{"compound": "orthorhombic MgCa2Pt2", "space_group": "Immm, #71", "method": "revTPSS", "density of states within about 0.2 eV of the Fermi level [states/eV per atom]": 0.405}
{"compound": "tetragonal MgGa3", "space_group": "I4/mmm, #139", "method": "HSE06", "density of states within about 0.2 eV of the Fermi level [states/eV per atom]": 0.319, "mean Fermi velocity [10⁵ m/s]": 14.23}